compound	case	theory	remark	result
beta-Ga₂O₃	beryllium at the gallium position paired with sulfur at the oxygen position (Be_Ga–S_O), charge 0, spin 1/2, on the Ga site with 4 O at a mean 1.84 Å and the O site with 3 Ga at a mean 1.91 Å, about Cs symmetry, nucleus: O with 3 Ga at 1.84 to 1.93 Å, 3.07 Å from the atom with the most spin, mean of 2 alike	DD-PBE0 on HSE06 geometries	this charge is never the stable one	isotropic part of the ¹⁷O hyperfine tensor -6.44 MHz; anisotropic ¹⁷O hyperfine coupling constant b (A∥ = a + 2b) -3.07 MHz; ¹⁷O quadrupolar coupling constant C_Q 6.72 MHz; atomic spin population (Voronoi partitioning) 0.018 electrons
scission of surface-bound CH₂CN into surface-bound CH₂ and CN on the Ni/Si termination of NiSi(111)	-	optB88-vdW//rev-vdW-DF2	not checked against measurements	reaction energy with each species adsorbed separately 0.36 eV
wurtzite-type GaN with calcium substituted on 16.7% and silicon on 16.7% of the cation sites	(0001) epitaxial film, 0% biaxial strain, alloy modeled by one Ga₃₂Ca₈Si₈N₄₈ SQS	r2SCAN+rVV10	not checked against measurements	thickness-extensional coupling factor squared, k_t² 1.8 %
CHOH adsorbed on Mo(110) already carrying 2.7 N(CH₃)₂ adsorbates per square nanometre	slab cell with a surface area of 1.12 nm²	rev-vdW-DF2	-	adsorbate net charge from Bader charge analysis -0.83 e; change in work function due to adsorption -0.09 eV; highest unscaled harmonic adsorbate frequency ω_max 3431 1/cm